[HSE06] Mg₄La₂PtAg (space group Amm2, No. 38): density of states within about 0.4 eV of the Fermi energy = 0.486 states/eV per atom
[r2SCAN] Ta₄VN₅ (space group P6̄m2, No. 187), neutral vacant Ta site (Va_Ta) (site 2 of 2), 40-atom supercell: density of states within about 0.4 eV of the Fermi energy = 0.156 states/eV per atom, spin polarization near EF = 9.51 %, net magnetic moment of the simulation cell (spin only) = 1.16 μ_B, max. atomic spin moment ms = 0.471 μ_B
[r2SCAN] Ga₅N₄As (space group R3m, No. 160), neutral O interstitial (Oᵢ), 30-atom supercell: density of states within about 0.4 eV of the Fermi energy = 0.041 states/eV per atom
[HSE06] ScTi2Fe3 (space group P4/mmm), Ta substituting for Ti, 1 in 8: density of states within about 0.4 eV of the Fermi energy = 0.237 states/eV per atom